Calculated properties

With r2SCAN meta-GGA, we obtain for rhombohedral Be2Zn5S7 (R3m, rhombohedral) a mass density of 3.726 g/cm3, an average nearest-neighbor distance ⟨d_NN⟩ of 2.240 angstrom, a unit-cell parameter a of 3.704 angstrom, a lattice constant c of 64.06 angstrom and a mean bond length between the Be site and its 4 nearest neighbours of 2.200 angstrom. With r2SCAN meta-GGA, we obtain for tetragonal PtCo3Al4 (P4/mmm, tetragonal) a mass density of 8.276 g/cm3, an average nearest-neighbor distance ⟨d_NN⟩ of 2.479 angstrom, a unit-cell parameter a of 2.801 angstrom, a lattice constant c of 12.27 angstrom and a mean bond length between the Pt site and its 14 nearest neighbours of 2.797 angstrom. With r2SCAN meta-GGA, we obtain for MgGeZnSe3 (P3m1) a mass density of 5.362 g/cm3, an average nearest-neighbor distance ⟨d_NN⟩ of 2.721 angstrom, a unit-cell parameter a of 3.881 angstrom, a lattice constant c of 9.480 angstrom and a mean bond length between the Ge site and its 6 nearest neighbours of 2.800 angstrom. With r2SCAN meta-GGA, we obtain for rhombohedral RuInF6 (R-3m, rhombohedral) (remark: not the ground state) a mass density of 4.491 g/cm3, an average nearest-neighbor distance ⟨d_NN⟩ of 1.998 angstrom, a unit-cell parameter a of 7.535 angstrom, a lattice constant c of 7.442 angstrom and a mean bond length between the In site and its 12 nearest neighbours of 2.927 angstrom. With r2SCAN meta-GGA, we obtain for trigonal Ba4TaNbO9 (P3c1, trigonal) a mass density of 6.201 g/cm3, an average nearest-neighbor distance ⟨d_NN⟩ of 2.137 angstrom, a unit-cell parameter a of 6.198 angstrom, a lattice constant c of 15.57 angstrom and an average first-shell bond length around the Ba site of 2.684 angstrom. In the lab, TaO2 (tetragonal, P42/mnm) shows a density of 10 g/cm³ (298 K). Calculations on TaO2 (Fmm2) with r2SCAN+D3(BJ) yield a mass density of 9.422 g/cm3, an average nearest-neighbor distance ⟨d_NN⟩ of 2.014 angstrom, a unit-cell parameter a of 2.934 angstrom, a unit-cell edge length b of 9.942 angstrom, a lattice constant c of 5.145 angstrom and a mean bond length between the O site and its 3 nearest neighbours of 2.070 angstrom. Calculations on RbAg3F6 (Cmmm) with r2SCAN meta-GGA yield a mass density of 5.170 g/cm3, an average nearest-neighbor distance ⟨d_NN⟩ of 2.185 angstrom, a unit-cell parameter a of 8.013 angstrom, a unit-cell edge length b of 11.77 angstrom, a lattice constant c of 3.562 angstrom and a mean bond length between the Rb site and its 8 nearest neighbours of 2.863 angstrom. With DFT (PBEsol), we obtain for monoclinic MnFeCo2Pt6 (P21/m, monoclinic) (remark: not the ground state) a mass density of 16.90 g/cm3, an average nearest-neighbor distance ⟨d_NN⟩ of 2.610 angstrom, a unit-cell parameter a of 8.458 angstrom, a unit-cell edge length b of 3.808 angstrom, a lattice constant c of 8.539 angstrom and a cell angle beta (conventional cell) of 90.72 °.